First-principles data

At the DFT-r2SCAN level, the (100) surface of Ag4O13Ru4 [P2/c, #13] shows a surface energy of 0.7 J/m².
According to r²SCAN+rVV10, the (110) surface of double perovskite Ba2MgMoO6 has an ionization energy of 5.6 eV.
At the DFT-r2SCAN level, Be3EuO4 [P-62c, #190] shows a shear modulus of 87 GPa and a Young's modulus of 219 GPa.
At the r²SCAN+rVV10 level, RbSb2Te2ThY2 [R-3m, #166] shows a density of 6.13 g/cm³, an energy above competing phases of 14 meV/atom, a cohesive energy of 4.75 eV/atom and a states at Fermi level of 0.23 per eV per atom.
According to r²SCAN+U, O10Re2Ti3 [P4_2/mnm, #136] has a density of 6.97 g/cm³ and an energy above competing phases of 68 meV/atom.
At the DFT-r2SCAN level, Mg6N16Ti9 [P2/m, #10] shows a density of 4.25 g/cm³, an energy above competing phases of 32 meV/atom and a cohesive energy of 5.73 eV/atom.
At the DFT-r2SCAN level, GdNi7O12 [Im-3, #204] shows a calculated band gap of 0.0 eV.
According to DFT-r2SCAN, the (010) surface of CoMn5N2 [Cmmm, #65] has a surface energy of 0.8 J/m².
According to r²SCAN+rVV10, Br6K3Sc [P2_1/c, #14] has a magnetic moment of 0.0 μB per atom.
According to r²SCAN+rVV10, Ga2GeSe2Si [R3m, #160] has a formation energy of -0.4 eV per atom.
According to DFT-r2SCAN, barium disilicate (BaSi2O5) [P2_1/c, #14] has a bulk modulus of 68 GPa.
At the DFT-r2SCAN level, Y2Cu5Be2Al3 [P2/m] shows a shear modulus of 71 GPa and a Young's modulus of 176 GPa.
According to DFT-r2SCAN, CuNi2Zn4 [I4/mmm, #139] has a shear modulus of 41 GPa and a Young's modulus of 112 GPa.
According to DFT-HSE06, CuLi2S4Sb [I-42m, #121] has a calculated band gap of 1.9 eV.
At the DFT-r2SCAN level, the (0001) surface of Sr3Cd2As2Se2 [R-3m] shows a surface energy of 0.5 J/m².
At the DFT-r2SCAN level, Al2Mg2NaPTe4 [P2_1, #4] shows a bulk modulus of 40 GPa.
At the DFT-r2SCAN level, KTi12Ga3C6O6 [P-62m] shows a magnetic moment of 0.0 μB per atom.
According to r²SCAN+rVV10, Ga2O13Si5 [C2/c, #15] has a formation energy of -2.7 eV per atom.
At the DFT-HSE06 level, F2Hg3O2 [P4_2/mbc, #135] shows a calculated least direct gap of 2.71 eV.
According to DFT-HSE06, Hg6Se8Si [P-42m, #111] has a calculated least direct gap of 0.66 eV and a calculated band gap with spin-orbit coupling of 0.55 eV.
At the DFT-r2SCAN level, AlCo4Fe2PdPt8 [P4/mmm, #123] (remark: the magnetic order is undecided) shows a largest atomic moment of 3.29 μB, a magnetisation of 0.91 T, a size of the spin polarisation at Fermi level of 53 % and a lead of parallel spins over the best other order of 1 meV per magnetic atom.
At the DFT-r2SCAN level, AuTaW2 [P4/nmm, #129] shows a density of 18.64 g/cm³, a cohesive energy of 6.84 eV/atom and a states at Fermi level of 0.657 per eV per atom.
According to DFT-r2SCAN, LaNi [Cmcm, #63] has a formation energy of -0.3 eV per atom. In the lab, it shows a formation enthalpy of -49.6 kJ/mol (CrB type).
At the r²SCAN+rVV10 level, KN28Si14TiW6 [P-6, #174] shows a mean surface energy of the equilibrium shape of 0.54 J/m², a share of the equilibrium shape on its main form of face of 88 %, a flatness of the equilibrium shape of 12.60, an elongation of the equilibrium shape of 1 and a sphericity of the equilibrium shape of 0.39.
According to DFT-r2SCAN, BeS2Zn [Pna2_1, #33] has a density of 3.42 g/cm³, an energy above competing phases of 14 meV/atom and a cohesive energy of 3.88 eV/atom.
At the DFT-HSE06 level, La3O24ThW6 [P1, #1] shows a formation energy of -2.7 eV per atom.
According to DFT-r2SCAN, Ga2N2V3 [P-6m2, #187] has a formation energy of -0.8 eV per atom.
At the DFT-HSE06 level, O13Sn5ZnZr [C2/m, #12] shows a formation energy of -1.9 eV per atom.
According to r²SCAN+rVV10, Sb2ZnZr5 [Pnma, #62] has a magnetic moment of 0.0 μB per atom.
According to DFT-r2SCAN, the (10-2) surface of PSSe2Zn [P-1, #2] has a surface energy of 0.1 J/m².
According to r²SCAN+rVV10, cubic perovskite barium germanate [Pm-3m, #221] has a magnetic moment of 0.0 μB per atom.
According to DFT-r2SCAN, Li2Zn2S3 [P42/nmc] has a density of 3.22 g/cm³, an energy above competing phases of 64 meV/atom and a cohesive energy of 3.28 eV/atom.